Calculated properties

Within HSE, BiS₃Sc [R3c, No. 161] (uniaxial [1-100] strain of -1.6%) is found to have an average strain perpendicular to the loading direction of 0.558 %. Within DFT-LDA, AgInMg₂S₄ [I-42m, No. 121] is found to have an electron effective mass m* of 0.18 m_0. CoV [Pm-3m, No. 221] was studied in RPA@PBEsol (remark: doubtful: it includes the strain energy of another functional's geometry), where its heat of formation equals -0.1 eV atom⁻¹. Within r²SCAN, Cu2In2S3O [Cm] is found to have a heat of formation of -0.7 eV atom⁻¹. AgZn2AlSe2S2 [Fmm2] was studied in DD-RSH-CAM, where its computed VBM–CBM gap equals 3.1 eV. Within GGA-PBEsol, AsGe₄Li₂Sb₅ [Cm, No. 8] is found to have a heat of formation of 0.0 eV atom⁻¹. Within vdW-DF3-opt2, OY₄ [Pm-3m, No. 221] (remark: without LO-TO splitting) is found to have a highest Γ-point phonon frequency of 273 cm⁻¹. Within MACE-MPA-0 (machine-learned potential), Cd6Zn2SSe7 [P3m1] is found to have a bulk modulus B0 of 44 GPa. Within r²SCAN, GeNi₂Si₅Sr₂ [Amm2, No. 38] (external pressure of 4 GPa) is found to have a computed VBM–CBM gap of 0.0 eV. ordered InSb₀.₇₅P₀.₂₅ [Cm, No. 8] was studied in r²SCAN, where its volume equals 33 Å³/atom. Within MACE-MPA-0 (machine-learned potential), AsPSnZn [R3m, No. 160] is found to have a lowest ω_opt(Γ) (< 0 if imaginary) of 58.93 cm⁻¹. Within GGA-PBEsol, Al₄La [I4/mmm, No. 139] is found to have a volume of 21 Å³/atom. Within DFT-LDA, K₂Na₂SeTe [P4mm, No. 99] is found to have a computed VBM–CBM gap of 1.9 eV. CNNb₄ [Cmmm, No. 65] was studied in HSE, where its density of states within about 0.2 eV of the Fermi energy equals 0.502 states/eV per atom. Au2Cd3 [P-3m1] was studied in PET-OMat-S (machine-learned potential), where its bulk modulus B0 equals 69 GPa. Mg₂OS [Cmmm, No. 65] ([010], [100] shear strain component = +1.8%) was studied in r²SCAN, where its ⟨dNN⟩ equals 2.093 angstrom, its shortest bond length from O to its first coordination sphere equals 1.988 angstrom and its largest O–ligand distance in the first coordination shell equals 2.036 angstrom. InAl5N4As2 [R3] (+2.4% biaxial strain in the (0001) plane) was studied in r²SCAN (remark: without LO-TO splitting), where its highest Γ-point phonon frequency equals 758 cm⁻¹. Within r²SCAN, Cd₃MgS₂Te₂ [Cm, No. 8] is found to have a static dielectric constant ε0 of 9. Cu₂LiSi [Fm-3m, No. 225] was studied in WC, where its computed VBM–CBM gap equals 0.0 eV. Within PBE0, Pd2Cl5F3 [Cm] is found to have a computed smallest valence-to-conduction band gap at the same k-point of 2.065 eV. Within PET-OMAD-S (machine-learned potential), Sn4S6TeSe [Cm] (remark: doubtful: it includes the strain energy of another functional's geometry) is found to have a heat of formation of -0.4 eV atom⁻¹. Cu2GeSSe2 [Imm2] was studied in PET-MAD-S 1.6 (machine-learned potential), where its lowest ω_opt(Γ) (< 0 if imaginary) equals 59.90 cm⁻¹. CuIn2SnBi [P3m1] was studied in LDA (VWN), where its density of states within about 0.2 eV of the Fermi energy equals 0.541 states/eV per atom. Within BEEF-vdW, InSe₃Y [R3c, No. 161] is found to have a volume of 29 Å³/atom.